DFT results

## Sr$_3$Pd (Cmcm, No. 63), Ca$_\text{Sr}$ defect (14-fold site), site fraction 1/18
r²SCAN results
energy of substitution: -0.01 eV

## Zr$_2$GaC (R3m, No. 160), Li$_\text{Ga}$ defect, site fraction 1/7
r2SCAN+SOC results
energy of substitution: 1.84 eV